{"formula": "Pd3Ag2Bi", "sg": "Cmmm", "case": "on the lattice of Pd3Ag2Sn", "xc": "HSE06 hybrid DFT", "density of states within about 0.2 eV of the Fermi level [states/eV per atom]": 0.364}
{"formula": "Hf₂Mo₃N₄", "sg": "P3̄m1", "xc": "r2SCAN meta-GGA", "density of states within about 0.2 eV of the Fermi level [states/eV per atom]": 0.424}
{"formula": "TiZnGa", "sg": "P63/mmc", "xc": "r2SCAN+D3(BJ)", "density of states within about 0.2 eV of the Fermi level [states/eV per atom]": 0.361}
{"formula": "ZrRu2Sn", "sg": "Fm-3m", "xc": "r2SCAN meta-GGA", "density of states within about 0.2 eV of the Fermi level [states/eV per atom]": 0.086, "shear modulus (Hill average) [GPa]": 114.5, "Young's modulus (Hill average) [GPa]": 290.5, "elastic constant C11 [GPa]": 364.5, "elastic constant C12 [GPa]": 131.8, "elastic constant C44 [GPa]": 113.3}
{"formula": "RuCu₃Ga₅", "sg": "I4̄m2", "case": "at 5 GPa", "xc": "WC", "remark": "doubtful", "density of states within about 0.2 eV of the Fermi level [states/eV per atom]": 0.423}
{"formula": "Hf₃S₂Se₂Te₂", "sg": "P3m1", "xc": "r2SCAN+D3(BJ)", "density of states within about 0.2 eV of the Fermi level [states/eV per atom]": 0.160}
{"formula": "Zr2Si", "sg": "P4/nmm", "xc": "LAK", "density of states within about 0.2 eV of the Fermi level [states/eV per atom]": 0.629}
{"formula": "Ni₂Ge", "sg": "P6₃/mmc", "xc": "WC", "density of states within about 0.2 eV of the Fermi level [states/eV per atom]": 0.620}
{"formula": "Pd₂NiGe₄", "sg": "R3̄m", "xc": "HSE06 hybrid DFT", "density of states within about 0.2 eV of the Fermi level [states/eV per atom]": 0.302}
{"formula": "Ru2B3", "sg": "P63/mmc", "case": "at 15 GPa", "xc": "vdW-DF-cx", "density of states within about 0.2 eV of the Fermi level [states/eV per atom]": 0.193}
{"formula": "CrS", "sg": "P6₃/mmc", "experiment": "CrS (C2/c): ordered moment = 3.4 μB (for Cr, 77 K)", "xc": "HSE06 hybrid DFT", "density of states within about 0.2 eV of the Fermi level [states/eV per atom]": 0.448, "largest spin moment on one atom [μB]": 3.009}
{"formula": "Zr2PtSi2", "sg": "Immm", "xc": "OFR2", "density of states within about 0.2 eV of the Fermi level [states/eV per atom]": 0.546}
{"formula": "Hf₂Ir₂Co₂GaAl", "sg": "P4̄m2", "case": "-0.8% biaxial strain in the (001) plane", "xc": "r2SCAN meta-GGA", "density of states within about 0.2 eV of the Fermi level [states/eV per atom]": 0.247, "spin polarisation near the Fermi level [%]": 98.93, "largest spin moment on one atom [μB]": 1.241}
{"formula": "TaCoNiAl", "sg": "F4̄3m", "xc": "v2-sregTM", "density of states within about 0.2 eV of the Fermi level [states/eV per atom]": 0.991, "mean Fermi velocity [10⁵ m/s]": 2.165}
{"formula": "CoIr₃", "sg": "I4/mmm", "xc": "r2SCAN meta-GGA", "density of states within about 0.2 eV of the Fermi level [states/eV per atom]": 0.747, "mean Fermi velocity [10⁵ m/s]": 4.827, "spin polarisation near the Fermi level [%]": -16.35, "largest spin moment on one atom [μB]": 2.064}
{"formula": "MoNb₂C", "sg": "Cmcm", "case": "on the lattice of MoCr2C", "xc": "SG4", "density of states within about 0.2 eV of the Fermi level [states/eV per atom]": 0.444}